Relaxed structures from a DFT study of a regular Si-N bond near the interface of Si2N2O on Si(001)

They can include metastable forms and reference structures, such as a clean host or a free molecule. Learned potentials proposed many of the starting structures, and made any amorphous part.

A reaction's end (FH9N50O25Si161), relaxed in r2SCAN:
246
Lattice="11.5491 0 0 0 11.5491 0 -0.0578 0.2343 28.0609" pbc="T T T"
O 7.346 7.54 0.149
N 11.351 0.242 0.16
N 3.522 3.271 0.333
Si 9.511 3.938 0.73
Si 6.548 11.495 0.672
Si 1.413 0.295 0.879
Si 5.851 7.635 0.869
Si 1.341 7.716 0.91
Si 9.724 0.109 0.985
Si 5.094 3.675 0.958
Si 10.466 7.805 1.008
Si 2.101 3.981 1.123
Si 1.901 9.77 2.024
Si 5.828 1.796 2.125
Si 9.62 5.874 2.101
Si 5.947 9.65 2.091
Si 9.552 2.071 2.246
Si 5.574 5.707 2.196
Si 9.759 9.681 2.251
Si 1.696 2.051 2.4
Si 1.927 5.939 2.363
Si 3.893 9.753 3.378
Si 3.82 1.905 3.496
Si 7.637 5.807 3.452
Si 7.649 1.985 3.591
Si 11.481 5.756 3.603
Si 7.781 9.617 3.558
Si 0.1 9.734 3.61
Si 11.384 2.028 3.735
Si 3.823 5.922 3.701
Si 3.844 3.873 4.874
Si 7.679 3.93 4.899
Si 7.686 7.703 4.908
Si -0.004 7.753 4.913
Si 3.87 7.893 4.917
Si 3.833 11.582 4.892
Si 7.709 11.574 4.908
Si 11.525 0.062 5.008
Si 11.489 3.929 5.049
Si 1.933 0.062 6.301
Si 1.94 3.885 6.271
Si 5.754 3.926 6.254
Si 9.553 3.921 6.334
Si 9.612 7.739 6.29
Si 1.932 7.781 6.274
Si 5.776 7.795 6.3
Si 5.769 11.599 6.258
Si 9.591 11.583 6.33
Si 5.772 1.999 7.612
Si 1.953 5.819 7.608
Si 5.749 5.833 7.638
Si 1.935 1.99 7.651
Si 9.592 1.982 7.664
Si 9.6 5.829 7.682
Si 1.909 9.69 7.662
Si 5.776 9.713 7.669
Si 9.59 9.664 7.68
Si -0.005 1.994 8.992
Si 3.858 2.013 8.995
Si 7.671 1.995 9.014
Si 0.024 5.791 8.974
Si 3.834 5.808 9.013
Si 7.667 5.822 9.026
Si -0.01 9.682 9.022
Si 3.842 9.704 9.025
Si 7.678 9.707 9.057
Si 0.019 7.709 10.315
Si 3.838 7.741 10.336
Si -0.002 0.09 10.359
Si 3.849 0.118 10.368
Si 7.676 0.108 10.408
Si 0.013 3.893 10.392
Si 3.831 3.896 10.417
Si 7.681 3.892 10.413
Si 7.673 7.748 10.363
Si 9.645 7.705 11.648
Si 9.634 0.11 11.723
Si 1.923 0.153 11.724
Si 1.923 7.745 11.694
Si 5.743 7.711 11.7
Si 5.742 0.12 11.771
Si 1.907 3.891 11.816
Si 5.752 3.873 11.788
Si 9.636 3.885 11.761
Si 9.662 9.654 12.924
Si 1.915 9.728 12.952
Si 5.71 9.662 12.974
Si 5.776 5.807 13.111
Si 9.617 5.832 13.082
Si 1.933 5.863 13.121
Si 9.676 1.982 13.184
Si 1.895 1.988 13.26
Si 5.738 2.004 13.253
Si 7.703 9.545 14.158
Si 3.786 9.675 14.329
Si 0.014 9.81 14.288
Si -0.021 5.941 14.441
Si 7.751 1.957 14.53
Si 3.874 5.816 14.491
Si 7.706 5.76 14.471
Si -0.018 2.025 14.708
Si 3.798 1.988 14.693
Si 7.7 11.369 15.544
Si 3.808 7.796 15.74
Si 7.649 7.762 15.679
Si -0.005 7.978 15.669
Si 7.819 3.891 15.941
Si 0.048 4.136 15.929
Si 3.809 11.436 15.873
Si 3.812 4.022 16.044
Si 11.455 11.478 15.958
Si 5.878 10.714 16.815
Si 9.573 8.194 16.918
Si 5.734 8.238 17.002
Si 1.862 7.836 17.081
Si 5.851 3.717 17.222
Si 1.862 11.085 17.248
Si 9.364 11.096 17.16
Si 9.75 4.39 17.355
Si 1.882 4.595 17.394
O 9.23 0.999 17.968
N 1.63 6.277 17.995
N 1.902 9.428 17.983
N 9.095 9.569 18.052
N 5.982 2.2 18.229
H 10.082 3.326 18.332
O 5.579 7.434 18.427
Si 9.773 6.553 18.484
N 2.034 0.626 18.609
O 1.806 3.42 18.57
N 6.207 4.724 18.649
Si 6.104 0.49 18.658
N 8.279 7.126 19.136
Si 8.779 1.471 19.44
Si 5.466 6.115 19.405
Si 1.852 2.122 19.537
Si 6.512 3.27 19.479
Si 8.311 8.826 19.487
N 4.84 11.061 19.478
Si 1.116 6.52 19.667
N 11.013 7.019 19.659
Si 1.598 9.402 19.679
Si 3.299 11.678 19.731
N 7.429 0.486 19.834
N 3.938 5.725 19.766
N 8.144 3.021 19.912
H 7.945 6.65 19.971
O 6.847 9.369 19.977
O 0.026 9.658 20.01
N 2.007 7.891 20.343
O 10.052 1.168 20.408
N 3.326 1.679 20.382
N 1.35 5.259 20.723
Si 10.839 8.381 20.724
Si 5.483 9.958 20.682
N 2.499 10.496 20.654
O 5.615 3.036 20.801
N 0.793 2.464 20.924
O 6.26 6.414 20.956
N 9.228 8.805 20.958
Si 3.075 5.406 21.079
Si 4.17 2.676 21.414
N 4.686 8.587 21.409
Si 7.413 0.371 21.547
Si 10.822 2.051 21.535
Si 8.426 3.296 21.601
O 10.039 3.481 21.699
Si 1.329 3.908 21.734
N 3.071 3.853 21.776
Si 3.03 8.043 21.763
N 5.914 11.177 21.898
H 7.888 4.571 22.018
H 6.047 5.023 22.028
Si 5.863 7.519 22.153
O 11.493 8.187 22.202
Si 2.317 10.654 22.32
N 8.605 11.016 22.34
N 3.048 6.483 22.445
N 7.949 1.824 22.453
Si 8.653 9.329 22.473
F 5.869 4.411 22.741
N 7.137 8.539 22.767
O 0.997 11.421 22.796
N 4.833 2.046 23.039
N 2.49 9.124 22.991
O 3.489 11.525 22.974
H 5.748 2.504 23.131
Si 5.033 0.244 23.169
N 10.681 1.431 23.176
Si 9.059 0.765 23.38
N 0.741 4.269 23.354
N 5.303 6.646 23.599
Si 11.043 8.076 23.75
H 6.822 8.77 23.709
Si 0.738 1.092 23.845
N 2.079 2.186 23.918
O 7.861 6.127 23.907
N 10.448 6.509 23.93
N 9.708 9.173 23.908
Si 3.724 6.014 23.951
Si 3.698 2.617 24.286
Si 11.223 5.08 24.316
N 3.433 4.33 24.423
Si 1.782 3.8 24.701
Si 6.448 6.072 24.681
Si 2.125 9.289 24.652
H 6.492 11.009 24.725
N 5.605 11.505 24.718
Si 9.139 5.966 24.838
N 0.791 8.163 24.886
H 1.647 10.62 24.866
N 8.492 11.61 24.917
N 9.798 4.365 24.994
O 6.49 4.572 25.306
Si 9.204 10.074 25.283
O 0.543 0.713 25.413
N 3.157 6.795 25.388
N 0.756 5.371 25.719
Si 1.476 6.915 25.847
O 3.331 9.311 25.799
N 4.111 2.01 25.87
O 6.416 7.181 25.873
Si 5.469 1.015 26.054
O 8.083 9.235 26.128
N 6.881 2.027 26.161
N 9.808 1.777 26.335
N 1.634 3.163 26.344
O 8.903 6.716 26.266
O 10.402 10.526 26.286
Si 8.271 1.036 26.393
Si 9.746 3.474 26.443
Si 10.988 0.505 26.539
Si 6.875 3.693 26.63
Si 7.705 7.756 26.655
Si 3.487 7.933 26.658
Si 2.951 2.373 27.121
Si 0.817 4.364 27.245
N 8.375 3.927 27.385
N 1.928 7.565 27.393
O 5.482 11.69 27.427
O 5.788 4.255 27.639
N 10.786 4.046 27.672
H 10.014 8.183 27.653
O 2.451 0.947 27.769
O 4.645 8.002 27.757
N 8.152 0.317 28.01

A reaction's end (FH9N50O25Si161), relaxed in r2SCAN:
246
Lattice="11.5491 0 0 0 11.5491 0 -0.0578 0.2343 28.0609" pbc="T T T"
O 7.334 7.513 0.131
N 11.338 0.222 0.177
N 3.513 3.27 0.337
Si 9.496 3.931 0.733
Si 6.538 11.477 0.683
Si 1.399 0.288 0.894
Si 5.094 3.679 0.934
Si 5.854 7.626 0.874
Si 1.345 7.711 0.906
Si 9.712 0.094 1.002
Si 10.466 7.799 1.006
Si 2.094 3.979 1.129
Si 1.899 9.762 2.031
Si 5.825 1.798 2.113
Si 9.616 5.87 2.103
Si 5.948 9.637 2.104
Si 5.574 5.698 2.195
Si 9.543 2.065 2.251
Si 9.758 9.668 2.264
Si 1.689 2.049 2.408
Si 1.925 5.938 2.366
Si 3.893 9.745 3.385
Si 3.82 1.905 3.493
Si 7.635 5.804 3.456
Si 7.64 1.982 3.593
Si 11.479 5.755 3.606
Si 7.781 9.609 3.571
Si 0.1 9.728 3.619
Si 11.378 2.027 3.741
Si 3.823 5.917 3.702
Si 3.844 3.87 4.877
Si 7.677 3.927 4.902
Si -0.004 7.749 4.922
Si 7.685 7.696 4.918
Si 3.871 7.887 4.924
Si 3.836 11.582 4.892
Si 7.707 11.572 4.912
Si 11.525 0.06 5.012
Si 11.487 3.929 5.054
Si 1.936 0.063 6.301
Si 1.94 3.886 6.275
Si 5.754 3.926 6.259
Si 9.551 3.922 6.339
Si 9.613 7.737 6.299
Si 1.933 7.778 6.282
Si 5.776 7.793 6.309
Si 5.769 11.599 6.263
Si 9.59 11.583 6.334
Si 5.775 1.999 7.618
Si 1.955 5.817 7.616
Si 5.751 5.832 7.647
Si 1.937 1.99 7.654
Si 9.594 1.983 7.668
Si 9.601 5.828 7.691
Si 1.912 9.692 7.666
Si 5.778 9.714 7.676
Si 9.591 9.665 7.687
Si -0.003 1.995 8.994
Si 3.86 2.016 8.999
Si 7.674 1.998 9.021
Si 0.027 5.791 8.982
Si 3.837 5.809 9.021
Si 7.67 5.825 9.036
Si -0.008 9.686 9.027
Si 3.843 9.708 9.031
Si 7.68 9.711 9.066
Si 0.025 7.712 10.321
Si 3.843 7.744 10.342
Si -0.001 0.096 10.365
Si 3.852 0.123 10.374
Si 7.682 0.112 10.417
Si 0.017 3.89 10.398
Si 3.835 3.896 10.424
Si 7.686 3.895 10.422
Si 7.678 7.753 10.373
Si 9.639 0.117 11.736
Si 1.926 0.159 11.729
Si 1.93 7.748 11.699
Si 5.747 7.719 11.71
Si 9.652 7.715 11.656
Si 5.746 0.13 11.777
Si 1.911 3.889 11.822
Si 5.755 3.877 11.796
Si 9.643 3.886 11.77
Si 9.679 9.662 12.939
Si 1.923 9.733 12.954
Si 5.717 9.675 12.98
Si 5.778 5.812 13.118
Si 9.627 5.838 13.082
Si 1.94 5.862 13.124
Si 9.676 1.99 13.203
Si 1.902 1.99 13.271
Si 5.745 2.012 13.265
Si 7.713 9.567 14.161
Si 3.791 9.696 14.331
Si 0.036 9.822 14.306
Si -0.012 5.956 14.444
Si 3.875 5.811 14.501
Si 7.716 5.762 14.466
Si 7.751 1.966 14.557
Si -0.011 2.025 14.72
Si 3.807 1.985 14.705
Si 7.71 11.375 15.57
Si 3.802 7.808 15.722
Si 7.658 7.766 15.657
Si 0.006 7.987 15.686
Si 0.032 4.149 15.925
Si 3.828 11.44 15.897
Si 7.815 3.916 15.96
Si 11.487 11.487 15.982
Si 3.816 4.016 16.061
Si 5.888 10.674 16.827
Si 9.569 8.206 16.907
Si 5.737 8.201 16.969
Si 1.879 7.881 17.099
Si 9.391 11.096 17.168
Si 5.857 3.67 17.253
Si 1.896 11.135 17.3
Si 9.751 4.398 17.368
Si 1.855 4.591 17.389
O 9.305 0.987 17.991
N 1.711 6.301 18.043
N 1.922 9.462 18.009
N 9.098 9.566 18.053
N 6.059 2.129 18.155
H 10.1 3.341 18.34
O 5.548 7.298 18.34
Si 9.769 6.57 18.467
O 1.812 3.473 18.608
Si 6.132 0.436 18.669
N 2.069 0.682 18.652
N 6.143 4.604 18.758
H 3.374 6.042 19.039
N 8.273 7.124 19.125
Si 5.583 6.09 19.444
Si 8.817 1.416 19.465
Si 6.547 3.115 19.496
Si 8.293 8.83 19.484
N 4.846 11.076 19.506
Si 1.88 2.177 19.6
N 11.002 7.077 19.635
Si 1.084 6.579 19.692
Si 1.626 9.452 19.709
Si 3.343 0.23 19.797
N 7.48 0.405 19.825
N 3.958 5.812 19.841
N 8.195 2.973 19.903
H 7.993 6.663 19.987
O 6.809 9.331 19.957
O 0.047 9.698 20.038
N 3.358 1.79 20.441
N 2.022 7.924 20.361
O 10.05 1.116 20.473
O 5.757 2.484 20.742
N 1.329 5.322 20.741
Si 10.831 8.427 20.726
Si 5.468 9.945 20.704
N 2.529 10.548 20.677
N 0.71 2.502 20.909
O 6.326 6.503 20.871
N 9.212 8.811 20.955
Si 3.032 5.403 21.187
N 4.688 8.562 21.441
Si 4.317 2.872 21.475
Si 7.405 0.342 21.551
Si 10.774 2.061 21.575
Si 8.344 3.251 21.62
Si 1.247 3.924 21.721
O 9.953 3.48 21.767
N 2.938 3.827 21.757
Si 3.033 8.068 21.801
F 5.168 4.33 21.909
N 5.913 11.143 21.923
H 7.602 4.435 22.028
Si 5.882 7.458 22.14
O 11.48 8.191 22.2
Si 2.329 10.695 22.339
N 8.591 10.983 22.364
N 7.93 1.774 22.477
N 3.031 6.509 22.493
Si 8.642 9.303 22.488
N 7.14 8.485 22.779
O 0.986 11.418 22.818
N 2.497 9.16 23.008
O 3.491 11.576 22.991
N 4.863 2.085 23.103
Si 5.042 0.275 23.171
N 10.66 1.424 23.211
H 5.772 2.535 23.265
Si 9.043 0.734 23.398
N 0.712 4.261 23.363
N 5.341 6.477 23.531
H 6.803 8.742 23.706
Si 11.051 8.073 23.757
Si 0.715 1.083 23.869
N 2.058 2.168 23.946
O 7.89 6.073 23.897
N 10.46 6.507 23.947
N 9.707 9.155 23.921
Si 3.741 5.97 23.965
Si 3.682 2.59 24.309
Si 11.226 5.08 24.344
N 3.413 4.305 24.424
Si 6.472 5.99 24.648
Si 1.766 3.774 24.694
Si 2.131 9.306 24.668
N 5.583 11.492 24.728
Si 9.153 5.955 24.85
H 6.438 10.947 24.75
N 0.811 8.161 24.883
H 1.655 10.632 24.907
N 8.481 11.588 24.937
N 9.809 4.358 25.017
O 6.496 4.477 25.242
Si 9.184 10.05 25.294
O 0.521 0.689 25.434
N 3.188 6.78 25.394
N 0.754 5.379 25.738
Si 1.497 6.911 25.845
O 6.407 7.102 25.842
O 3.348 9.302 25.801
N 4.096 1.993 25.895
Si 5.448 0.987 26.072
O 8.038 9.204 26.105
N 6.864 1.992 26.192
O 8.898 6.706 26.27
O 10.374 10.499 26.313
Si 8.258 1.009 26.41
N 9.791 1.758 26.359
N 1.617 3.159 26.352
Si 9.74 3.456 26.455
Si 10.966 0.479 26.559
Si 6.866 3.661 26.62
Si 7.676 7.721 26.635
Si 3.503 7.925 26.658
Si 2.933 2.367 27.131
Si 0.807 4.364 27.253
N 8.36 3.917 27.385
N 1.943 7.563 27.392
O 5.469 11.653 27.441
O 5.769 4.264 27.6
N 10.776 4.035 27.685
H 10.004 8.18 27.656
O 2.433 0.942 27.784
O 4.66 8.002 27.755
N 8.142 0.29 28.028
